Q: What does RPBE-D3//r2SCAN+rVV10 give for CO adsorbed on Si(100)-(2×1), with one NH2 and one H on each dimer, and every NH2 on the same side of the row (coverage 0.85 per nm², intact) (remark: not checked against measurements; at best metastable, as a reacted form is lower in r2SCAN+rVV10)?
A: The adsorption energy (negative if bound) is -0.15 eV.

Q: What does rev-vdW-DF2 give for BH2N(CH3)2 adsorbed on Mo(110) (remark: this method missed its lab check)?
A: The adsorption energy E_ads (negative = bound) is -2.50 eV and the ΔE_form (ref. BH3(g), NH3(g), CH4(g), H2(g)) is -2.29 eV.

Q: What does r2SCAN+rVV10 give for SOCl2 on an initially clean (110) surface of NiAl (coverage 1.08 per nm², intact) (remark: this method missed its lab check; at best metastable, as a reacted form is lower in r2SCAN+rVV10)?
A: The adsorption energy (negative if bound) is -0.38 eV.

Task: estimate the RPBE-D3//r2SCAN+rVV10 result for H2O on a-HfO2 with 6.7 F per nm² (coverage 0.84 per nm², intact) (remark: not checked against measurements; one small patch, and a learned potential made the glass; the surface is metastable, as it has a lower form; a bond of the surface opens).
Answer: adsorption energy (negative if bound) -1.08 eV